Computed values

DFT (PBE) predicts that Li2NiMn3O8 (space group R-3m) has a total magnetic moment per atom of 0.5 μB/atom. Experimentally, LiNi0.5Mn1.5O4 (alloy, spinel) has a saturation moment per atom of 0.469 μB (4.2 K). DD-r²SCANH with spin-orbit coupling predicts that Ra2GaTaO6 (space group Fm-3m) has a computed energy band gap of 6.1 eV. DFT (PBE) gives Sc3RhC4 (space group C2/m) a total magnetic moment per atom of 0.0 μB/atom. DFT (PBE) gives L10 MnPd (space group P4/mmm) a max. atomic moment of 3.78 μ_B, a Js of 0.00 T, an abs((N_↑ − N_↓)/(N_↑ + N_↓)) at EF of 0.0 % and an energy of the lowest non-ferromagnetic order relative to the ferromagnetic state of -267 meV per magnetic atom. Experimentally, MnPd (CuAuI type, P4/mmm) has an ordered moment of 4.4 μB (for Mn, 298 K, neutron diffraction). r2SCAN meta-GGA gives Sm6O8(O2) (space group C2/m) a calculated density of 7.62 g/cm^3 and an energy relative to competing phases of 41 meV per atom. DFT (PBE) predicts that Fe3O4Br (space group Cc) has a calculated density of 3.01 g/cm^3 and an atomization energy per atom of 4.66 eV atom⁻¹. r2SCAN meta-GGA predicts that Y4CuSn3 (space group I-42m) has an average volume per atom of 26 Å³ per atom. r2SCAN meta-GGA gives Cu2GaAlS4 (space group I-4) an incompressibility of 87 GPa. r2SCAN meta-GGA predicts that EuBiSe2F (space group P4/nmm) has an E_form of -1.9 eV atom⁻¹. r²SCAN+U gives RuV2O6 (space group P4_2/mnm) an average volume per atom of 10 Å³ per atom. HSE06 hybrid DFT predicts that Ga2CrS4 (space group C2/m) has a computed lowest direct bandgap of 0.90 eV. PET-MAD, Reuss's bound at 300 K (on a structure that the potential relaxed and DFT didn't) predicts that Lu4AgCu3O12 (space group Pm) has a Reuss-averaged bulk modulus BR at 300 K (ML potential) of 132 GPa.